Calculated properties

| compound | symmetry | system | theory | remark | result |
|---|---|---|---|---|---|
| α-cristobalite SiO2(101) with 4.9 single silanols per nm² | - | band of the C-H stretch of CH3 bonded to N (one mode per cell) at the reacting site after the step Hf-O-H* + SiH(NMe2)3 → Hf-O-SiH(NMe2)2* + HNMe2 (earlier: HfCl4 binds at O-H and loses Cl as HCl, then H2O replaces the grafted group's Cl with OH, releasing HCl (three times)), 1.6 nm² cell | r²SCAN+rVV10 | not checked against measurements; the product may have lower forms | IR intensity per cell with the field normal to the surface 1.0 km/mol |
| barium titanate | P4mm | tetragonal perovskite, (010)[101] shear, other stresses relaxed | r²SCAN | not checked against measurements; in r2SCAN the structure is unstable, or nearly so, even before it's strained; the structure may change to another form before the highest stress; the functionals may not fail in the same way; earlier instabilities weren't tested; the crystal gives way abruptly | critical engineering shear strain at the stress peak 35.9 % |
| the aqueous cleavage of the W-O bond of WO2(OH)-OWO2OH (a cluster model of WO3) by HO2⁻ (keeping its O-O bond) | - | 3 further explicit waters, etchant at 1 mol/L, a path on which the metal first binds the new group | ωB97M-V/SMD//B3LYP-D4 | this method missed its lab check; includes the metal's uptake of water; the metal may hold too few waters; forms with a further bridge, which can be much lower, were left out | ΔG of the reactant complex vs. separated reactants (25 °C) -113.5 kJ/mol; ΔG of TS1 for W-O bond formation at 25 °C with respect to the separate reactants -94.8 kJ/mol; free energy at 25 °C of the intermediate with the bond unbroken and a new non-aqua ligand on the metal centre, relative to the isolated reactants -101.4 kJ/mol; G_rel(TS2) at 25 °C (W–O bond rupture, isolated reactants = 0) -66.4 kJ/mol; G_rel of the product complex (25 °C, reference: infinitely separated reactants) -81.4 kJ/mol |
| beta-gallium oxide | C2/m | H_i–Ca_Ga complex, charge +1, spin 1/2, on the Ga site with 6 O at a mean 2.00 Å, about C1 symmetry, nucleus: Ga with 4 O at 1.80 to 1.90 Å, 1.9 Å from the atom with the most spin | PBEsol on HSE06 geometries | - | ⁶⁹Ga quadrupolar coupling constant CQ 26.8 MHz; spin-up minus spin-down electron count in the atom's Voronoi cell -0.003 electrons |
| amorphous In-Zn oxide (In:Zn = 1:2) | - | 13 O atoms (those within 4 Å of the defect) at an O vacancy holding one H (charge -1; as H on metal; the missing O was bonded to 5 Zn; nearest metals Zn at 1.8 Å, Zn at 1.9 Å, Zn at 2.1 Å, Zn at 2.2 Å and Zn at 2.3 Å) | r²SCAN | not checked against measurements; a learned potential made the glass; it may ionize in a larger cell; metals trap two of the electrons, and in HSE06 such forms are almost never as stable as charge +1; without the cell's charged background, about 0.2 eV higher per unit of positive charge | mean initial-state O 1s core-level shift (CLS) in binding energy vs. the same atoms without the defect -0.04 eV |
| clean anatase TiO2(101) surface | - | surface Ti atom (bonded to 5 O, and to O of the adsorbate; 0.7 Å below the adsorbate-free surface's top heavy atom) beside intact adsorbed EtCOOH, surface coverage 0.86 nm⁻² | r²SCAN on r²SCAN+rVV10 geometries | - | ground-state QTAIM charge of Ti 2.32 e; net Bader charge of the core-ionized titanium atom, core-hole charge included 2.12 e |
| H2O adsorbed on Mo(110) precovered with 2.3 (EtCp) per nm² | - | 1.75 nm² cell | optB88-vdW//rev-vdW-DF2 | the same calculation in rev-vdW-DF2 missed its lab check on clean surfaces; the clean surface's cell may differ in width | change in adsorption energy relative to the clean surface (positive = weaker binding) 0.36 eV |
| hydroxylated monoclinic HfO2(-111) surface (2.3 terminal OH/nm², 2.3 bridging OH/nm²) | - | surface Hf atom (bonded to 6 O, and to O of the adsorbate; 1.9 Å below the adsorbate-free surface's top heavy atom; one of 4 alike) beside intact adsorbed Cr(CO)6, surface coverage 0.76 nm⁻² | PBEsol ΔSCF on r²SCAN+rVV10 geometries | its lab check passed, but had no case like this; its calibration, in a metal, may not carry over; a bond of the surface opens; less sure, as electrons probably drifted into a level that the hole pulls down; less sure for a transition metal in a compound | Hf 4f7/2 core-level binding energy (CLBE, from the surface's pre-adsorption vacuum level, aligned to one measured peak) 21.06 eV |
| (V_O + 2F) defect near the interface of SiO2 with the GaN(1-100) substrate | - | a-SiO2 side of interface 1, d = 0.7 Å | HISS | one site in one model; the same calculation in HSE06 missed its lab check | ε(+1/0) − E_VBM, GaN 1.45 eV |
| hydroxylated α-Al2O3 (0001) facet with bridge-bonded OH at a surface concentration of 15.3/nm² | - | C atom (bonded to 2 H, O and C; C-O 1.40 Å, C-C 1.52 Å) of intact adsorbed Ti(OEt)4, surface coverage 0.73 nm⁻² | HSE06 ΔSCF on r²SCAN+rVV10 geometries | its lab check passed, but had no case like this | C 1s core-level binding energy (CLBE, from the surface's pre-adsorption vacuum level, aligned to one measured peak) 291.65 eV |
| amorphous In-Ga oxide (In:Ga = 1:1) | - | O atom (neighbours Ga at 1.87 Å (which has 5 O), In at 2.09 Å (5 O), In at 2.12 Å (5 O); 2.28 Å from the defect) at an O vacancy (charge +2; the missing O was bonded to 2 In and 2 Ga; nearest metals Ga at 2.0 Å, Ga at 2.1 Å, In at 2.4 Å, In at 2.5 Å and Ga at 3.2 Å) | r²SCAN ΔSCF | not checked against measurements; a learned potential made the glass; without the cell's charged background, about 0.2 eV higher per unit of positive charge | O 1s core-level binding energy shift relative to the O average in the defect-free film -0.16 eV |
| I-substituted H:Si(100)-(2×1) (6.8 I/nm² replacing H, originally one H per dimer atom) | - | recoil ejection of I from the surface, I knocked outward at 0° to the surface normal, no atom higher, 1 I-Si bond to the substrate, 1.18 nm² supercell at 0 K | r²SCAN molecular dynamics | not checked against measurements | estimated outward kinetic energy of the ejected I atom after a recoil of 3.732 eV 0.18 eV; estimated outward kinetic energy of the ejected I atom after a recoil of 4.142 eV 0.67 eV |
| the reaction RuF5* → RuF4* + F* on Al-terminated RuAl(100) precovered with 11.2 F per nm² | - | 1.07 nm² cell | rev-vdW-DF2 | this method missed its lab check on clean surfaces' barriers; the surface itself rearranges; the layer rearranges into a higher form than its reference, and a lower one may exist | activation energy from the adsorbed reactant 0.70 eV; reverse activation barrier from the separately adsorbed products 1.98 eV; ΔΔE_TS (covered − clean, each vs. gas phase) 3.84 eV |
| aluminum nitride | - | point defect Re_Al, charge +2, spin 1, about C3v symmetry, nucleus: Al with 4 N at 1.86 to 1.95 Å, 3.19 Å from the atom with the most spin, mean of 6 alike | r²SCAN on HSE06 geometries | the isotropic part lacks core polarization | ²⁷Al Fermi contact coupling A_iso 10.6 MHz; ²⁷Al anisotropic hyperfine constant b (A∥ = a + 2b) 1.26 MHz |
| one Sc atom on free-standing monolayer h-BN with a 21.8° tilt boundary of pentagons and heptagons, with N-N bonds | - | - | r²SCAN+rVV10 | not checked against measurements; a trap on the path costs more to leave; from below, a trap on the path costs more to leave; the highest hop lies on one face, not in the crossing | through-layer migration barrier for an atom landing on the upper face, relative to its landing site 0.54 eV; penetration barrier from below, relative to the landing site 0.65 eV |
| reaction Rh(EtCp)(chd)* + O* → Rh(cyclo[C(CHCH3)CHCHCHCH])(chd)* + OH* on Rh(111) precovered with 7.6 O per nm² | - | 1.57 nm² cell, chd: 1,3-cyclohexadiene | harmonic transition-state theory on RPBE//rev-vdW-DF2 | the layer rearranges into a lower form than its reference; includes a transfer of charge that depends on the cell, and is probably overstated; the layer has a lower arrangement that the search missed; the search may have missed a lower arrangement of the layer; may be too fast, as any rise to the separated fragments isn't counted | log10 k_fwd (s⁻¹ per site, unit coverages) at 200 °C 3.8; log10 k_fwd (s⁻¹ per site, unit coverages) at 300 °C 5.5; log10 k_fwd (s⁻¹ per site, unit coverages) at 400 °C 6.6 |
| amorphous 1:4:1 indium-gallium-zinc oxide | - | In atom (bonded to 5 O; to 6 O without the defect; 2.72 Å from the defect) at an O vacancy holding one H (charge +1; as H on metal; the missing O was bonded to 1 In, 1 Ga and 1 Zn; nearest metals Ga at 2.1 Å, Zn at 2.1 Å, In at 2.7 Å, Ga at 2.7 Å and Zn at 3.1 Å) | r²SCAN | not checked against measurements; a learned potential made the glass; without the cell's charged background, about 0.2 eV higher per unit of positive charge; with the core hole its sign may differ | In 1s binding energy shift without final-state effects, relative to the In average in the defect-free film 0.56 eV; initial-state ΔBE(In 1s) vs. the same atom without the defect 0.27 eV |
| Sb adatom on Zn(0001) | - | - | RPBE | the same calculation in r2SCAN+rVV10 missed its lab check on barriers | adatom migration barrier for hopping in the most favourable direction 0.166 eV |
| A-type lanthanum oxide | - | H_i–Al_La complex, charge +1, C1 but nearly Cs symmetry, atom: the defect's H, with 1 O and 3 La as neighbours | r²SCAN | - | Einstein frequency along the stiffest axis (all other atoms fixed) 3476 cm⁻¹; Einstein wavenumber along the intermediate principal axis (all other atoms fixed) 790 cm⁻¹; single-atom vibrational frequency in the softest direction with all other atoms frozen 614 cm⁻¹ |
| fivefold-coordinated site on CrF3(01-12) | - | reaction Cr* + 3 F* + Al(CH3)3(g) → Cr vacancy + CrF2(CH3)(g) + AlF(CH3)2(g) at a top Cr atom (originally bonded to 5 F), cell area 1.27 nm² | rev-vdW-DF2//r²SCAN+rVV10 | r2SCAN+rVV10 missed its lab check on which materials etch; includes a rearrangement of the surface; its electronic state is in doubt | overall reaction energy per atom removed 4.19 eV |
| zinc oxide | - | point defect Ru_Zn, in the q = +2 charge state | r²SCAN | - | on-site spring constant k_min of ruthenium in the most compliant direction 19.8 eV/Å²; on-site force constant of Ru along the intermediate principal axis 38.4 eV/Å²; on-site force constant of Ru along the stiffest direction 38.4 eV/Å² |
| barium fluoride | Fm-3m | decohesion between adjacent (100) planes, fluorite-type structure, symmetric cut through a split atomic plane, F-terminated on both sides | r²SCAN | - | constrained (uniaxial-strain) modulus M normal to the plane 94 GPa |
| TiSi2 | Cmcm | Ca on Si's site, the lowest of the inequivalent sites | RPBE on r²SCAN geometries | not checked against measurements | Ca impurity formation energy, referenced to bulk Ca and bulk Si 2.66 eV |
| zircon-type hafnium silicate | - | Ti_Hf–P_Si complex, charge -3, spin 1, about C1 symmetry, nucleus: Hf with 8 O at 2.11 to 2.35 Å, 3.55 Å from the atom with the most spin | HSE06 | hardly checked against measurements for such a metal; the isotropic part lacks core polarization | ¹⁷⁷Hf isotropic hyperfine parameter a_iso 4.81 MHz; dipolar ¹⁷⁷Hf hyperfine coupling constant T (A∥ = a_iso + 2T) -0.12 MHz |
| elementary step SiH2I2* → SiHI2* + H* on NiSi(111) (Ni/Si termination, I precoverage 5.2 nm⁻²) | - | A = 1.16 nm² | r²SCAN+rVV10//rev-vdW-DF2 | the same calculation in rev-vdW-DF2 missed its lab check on clean surfaces' barriers; the layer rearranges into a higher form than its reference, and a lower one may exist; an adsorbed state may be short-lived | reverse activation barrier from the separately adsorbed products 0.79 eV |
| Al(CH3CH(CH2)CH3)2(EtCp) adsorbed on Al-terminated Ni2Al3(10-11) | - | - | detailed balance with unit sticking on r²SCAN+rVV10//rev-vdW-DF2 | the same calculation in rev-vdW-DF2 missed its lab check on binding energies; an adsorbate's ring lies on the surface, and has nearly left its metal | log10 of the desorption rate constant in s⁻¹ at 200 °C -4.0; log10 of the desorption rate constant in s⁻¹ at 300 °C 0.2; log10 of the desorption rate constant in s⁻¹ at 400 °C 3.1 |
| gallium nitride | - | H_i–Fe_Ga complex, overall spin moment 5 μB when the defect charge is +1, 4 μB when it is 0, metastable arrangement when it is +1 | HISS | the carrier changes its orbital on the way; one vibration describes it poorly; such barriers missed their lab check, and real ones can be far lower | Marcus activation energy for electron capture by the defect in charge state +1 0.88 eV; hole capture barrier Eb (classical, CCD, initial charge state q = 0) 0.27 eV; Marcus activation energy for hole capture by the defect in charge state 0 0.00 eV |
| amorphous In-Zn-O with In:Zn = 1:1 | - | In atom (bonded to 6 O; 2.84 Å from the defect) at interstitial H (charge -1; as a hydroxyl; nearest metals In at 2.5 Å, In at 2.7 Å, In at 2.8 Å, In at 2.8 Å and In at 3.1 Å) | r²SCAN | such values missed their lab check, which had only other elements; a learned potential made the glass; it may ionize in a larger cell; metals trap two of the electrons, and in HSE06 such forms are almost never as stable as charge +1 | ¹¹⁵In quadrupole coupling C_Q (eQV_zz/h) 183 MHz; EFG asymmetry parameter η 0.26 |
| (CH3)2NNH2* → CH3N(CH2)NH2* + H*, Ir(111), 2.5 Me-amd nm⁻² precoverage | - | 1.61 nm² cell, Me-amd: N,N'-dimethylacetamidinate | r²SCAN+rVV10//rev-vdW-DF2 | the same calculation in rev-vdW-DF2 missed its lab check on clean surfaces' barriers; the clean surface's cell may differ in width | ΔΔE_TS (covered − clean, each vs. gas phase) 0.84 eV |
| gas-phase abstraction Rh(EtCp)(CO)2 + Cl → Rh(cyclo[C(CH2CH2)CHCHCHCH])(CO)2 + HCl | - | - | r²SCAN-D4//ωB97X-D3(BJ) | the same calculation in ωB97M-V missed its lab check on activation energies; the saddle lies below the separated products | enthalpic barrier at 298 K from infinitely separated reactants along the doublet reaction path -45.8 kJ/mol |
| bare θ-TaN(0001), ending in Ta | - | ordered monolayer of the thiol C8H18S (R-SH → RS* + ½ H2, R = octyl), 5.38 molecules per nm², 2 per cell | rev-vdW-DF2 | this kind of calculation missed its lab check | SAM thickness (uncoated surface's top atom to molecules' top atom, H atoms excluded) 10.7 Å |
| solid Sr(C9H10BN6)2 (C9H10BN6 has SMILES c1cnn([BH-](n2cccn2)n2cccn2)c1) | - | molecular crystal, SG P21/c, 4 f.u./primitive cell | r²SCAN+rVV10//rev-vdW-DF2 | the same calculation in rev-vdW-DF2 missed its lab check on differences between like compounds | ΔH_subl at T = 298 K 165.9 kJ/mol |